Computed values

Within MACE-MPA-0 (machine-learned potential), Ni substituting for Au in LaAu2ZnAl2 (C2/m) (1 in 8) is found to have a substitution energy of 0.4 eV.
BrCuO2 (11-20) (No. 166) (6.3 Å thick layer) was studied in HSE06, where its density of states within about 0.2 eV of the Fermi level equals 0.148 states/eV per atom, its spin polarisation near the Fermi level equals 49.02 % and its largest spin moment on one atom equals 0.903 μB.
Al2Ba3O9Ti (No. 164) was studied in WC (remark: doubtful: the average over energy may be far from the value at the Fermi level itself, and can even change the other way), where its density of states within about 0.4 eV of the Fermi level equals 0.710 states/eV per atom.
Within rMGGAC, AlGa6P7 (No. 119) is found to have a computed widest gap near the Fermi level of 2.203 eV and a computed gap between filled and empty levels of 2.203 eV.
AlAu (100) (No. 62) (12.4 Å thick layer) was studied in LDA (remark: doubtful), where its density of states within about 0.2 eV of the Fermi level equals 0.359 states/eV per atom.
Al2K2S3Se (No. 1) was studied in HSE06, where its density equals 2.242 g/cm³, its mean distance to the nearest neighbour equals 2.510 Å, its lattice constant a equals 5.887 Å, its lattice constant b equals 6.815 Å, its lattice constant c equals 6.834 Å and its mean distance from S to its 2 nearest neighbours equals 2.253 Å.
Ge2Zn2Zr (001) (No. 63) (7.6 Å thick layer) was studied in HSE06, where its density of states within about 0.2 eV of the Fermi level equals 0.329 states/eV per atom.
The Be_Si defect in C2N4Si (No. 224) (1 in every 8 substituted) was studied in PBEsol, where its lattice constant a equals 6.658 Å, its mean distance from the doped site to its 4 nearest neighbours equals 1.663 Å and its change in volume per atom equals -0.492 %.
The V_Se^× defect (next to 3 Hg and 1 Zn) in Hg2Se3Zn (No. 156) (supercell size: 24 atoms) was studied in r²SCAN, where its computed widest gap near the Fermi level equals 0.279 eV and its computed gap between filled and empty levels equals 0.279 eV.
Within PBEsol, PdRh3 (100) (No. 139) (3.8 Å thick layer) is found to have a density of states within about 0.2 eV of the Fermi level of 2.270 states/eV per atom.
Within r²SCAN, Bi substituting for Co in delafossite PdCoO2 (R-3m) (14.3% Bi) is found to have a density of states within about 0.4 eV of the Fermi level of 0.355 states/eV per atom.
The Ge_Mn defect (next to 3 F and 3 S) in F2LiMn3S4 (No. 164) (1 in every 9 substituted) was studied in rVV10, where its density of states within about 0.4 eV of the Fermi level equals 0.324 states/eV per atom, its spin polarisation near the Fermi level equals 54.05 %, its net spin moment of the cell equals 30.91 μB and its largest spin moment on one atom equals 4.033 μB.
Within r²SCAN+D3(BJ), Bi4Sb2SeTe8 (No. 8) is found to have a computed band gap of 0.6 eV.
A two-dimensional crystal of Co3NiO8 (No. 166) (number of layers: 1) was studied in r²SCAN+rVV10, where its cleavage energy equals 0.4 J/m2.
As3BGa2 (100) (No. 119) (9.4 Å thick layer) was studied in r²SCAN, where its surface energy equals 0.7 J/m2.
A (001) slab of manganese disilicide (MnSi2) (No. 139) (3.7 Å thick layer) was studied in LDA (remark: doubtful: it includes the strain energy of another functional's geometry), where its surface energy equals 2.5 J/m2.
Al2AsGaSb2 (100) (No. 119) (4.2 Å thick layer) was studied in r²SCAN, where its electron affinity equals 3.6 eV.
O3SrTc (100) (No. 12) (12.2 Å thick layer) was studied in r²SCAN+D3(BJ)-ATM, where its ionization potential equals 3.6 eV.
Al2GaNiRh2Ti3 (No. 38) was studied in r²SCAN+rVV10 (remark: doubtful: the average over energy may be far from the value at the Fermi level itself, and can even change the other way), where its density of states within about 0.4 eV of the Fermi level equals 0.454 states/eV per atom.
The Y_Hf defect (12-fold site) in Hf4RhZr (No. 123) (25% Y substitution) was studied in SOGGA, where its density of states within about 0.4 eV of the Fermi level equals 1.305 states/eV per atom.
As3CuGe2 (No. 44) was studied in r²SCAN, where its density of states within about 0.2 eV of the Fermi level equals 0.090 states/eV per atom.
Within PBEsol+DMFT, Al3Co2Nb (No. 123) is found to have a largest lasting moment of a d shell in the paramagnet of 0.218 μB, a largest instantaneous moment of a d shell of 1.716 μB and a mass enhancement of the quasiparticles of 1.375.
Mg2Pd3Sb (10-10) (No. 164) (7.8 Å thick layer) was studied in LDA, where its work function equals 4.3 eV.
Within r²SCAN, the Al_Zn defect (site 1 of 2) in HgS3Zn2 (No. 160) (1 in every 8 substituted) is found to have a computed widest gap near the Fermi level of 0.947 eV and a computed gap between filled and empty levels of 0.000 eV.
Within r²SCAN+rVV10, Ba2LaRh (100) (No. 129) (6.1 Å thick layer) is found to have a surface energy of 0.7 J/m2.
Within r²SCAN, CuTaTi (No. 129) is found to have a density of states within about 0.4 eV of the Fermi level of 0.896 states/eV per atom.
A (110)-oriented slab of GaMnNi3 (slab thickness of about 8 Å, indexed in the ordered cell, Ni atoms nearest the surface replaced with Pd) was studied in HSE06, where its magnetic moment equals 1.1 μB/atom.
Si5Sn2 (001) (No. 12) (9.2 Å thick hydrogen-passivated film) was studied in HISS, where its computed smallest direct gap equals 1.690 eV.
The Ta_Hf defect (6-fold site) in Ge2Hf3 (No. 127) (4.17% Ta substitution) was studied in PBEsol, where its density of states within about 0.4 eV of the Fermi level equals 0.633 states/eV per atom.
GdRu4Sn6 (I-42m) was studied in PBEsol, where its volume equals 21 Å³/atom.
Within r²SCAN+D3(BJ), Al3As6In5P2 (No. 8) is found to have a computed widest gap near the Fermi level of 1.073 eV and a computed gap between filled and empty levels of 1.073 eV.
Within r²SCAN, MgMoPd6 (No. 123) is found to have a density of states within about 0.4 eV of the Fermi level of 0.543 states/eV per atom.